## Heusler Ni2ZrGa (Fm-3m)
PBE results
magnetic moment: 0.00 μB/atom

## AgI (Fm-3m)
HSE06+D3 results
magnetic moment: 0.00 μB/atom

## Cu1 I1 O2 Sr1 (#63)
HSE06 results
magnetic moment: 0.00 μB/atom

## BaFe2P2 (I4/mmm)
r2SCAN results
magnetic moment: 0.00 μB/atom

## Cl6 Co2 Fe1 (#58)
r2SCAN+U+rVV10 results
magnetic moment: 0.00 μB/atom

## SiH3F3·H2O (#4)
r2SCAN results
magnetic moment: 0.00 μB/atom

## Bi2 K2 Sn1 (#72)
r2SCAN+rVV10 results
magnetic moment: 0.00 μB/atom

## K1 La2 Nb1 O6 (#12)
r2SCAN results
magnetic moment: 0.00 μB/atom

## GdYbAl6 (I4mm)
r2SCAN results
magnetic moment: 0.00 μB/atom

## Be2 Pt1 Ti1 (#225)
r2SCAN results
magnetic moment: 0.00 μB/atom

## H2 O2 Si1 (#92)
r2SCAN results
magnetic moment: 0.00 μB/atom

## Ba2 Gd1 K1 Te4 (#42)
r2SCAN+rVV10 results
magnetic moment: 0.00 μB/atom

## Dy1 Lu1 S3 (#155)
r2SCAN+rVV10 results
remark: 4f moments left out
magnetic moment: 0.00 μB/atom

## scheelite-type NaBiMo2O8 (#82)
r2SCAN+rVV10 results
magnetic moment: 0.00 μB/atom

## ellisite (Tl3AsS3)
PBE results
magnetic moment: 0.00 μB/atom

## Cs2 Cu1 F4 (#14)
r2SCAN+rVV10 results
magnetic moment: 0.00 μB/atom

## FeTiO(PO4) (C2/m)
r2SCAN+U results
magnetic moment: 0.00 μB/atom

## Pd1 Pt3 S4 (#47)
HSEsol results
magnetic moment: 0.00 μB/atom

## Rb2TaO3F (I4mm)
HSEsol results
magnetic moment: 0.00 μB/atom

## Rb3Mg2Br4F7 (I4/mmm)
r2SCAN+rVV10 results
magnetic moment: 0.00 μB/atom

## Ge1 Pt5 Sc1 (#123)
r2SCAN results
magnetic moment: 0.00 μB/atom

## Mn3Re2Cl14 (C2)
r2SCAN+rVV10 results
magnetic moment: 0.47 μB/atom

## P2 S6 Sn1 (#146)
r2SCAN+rVV10 results
magnetic moment: 0.00 μB/atom

## Li1 Sb1 Yb1 (#62)
r2SCAN+rVV10 results
magnetic moment: 0.00 μB/atom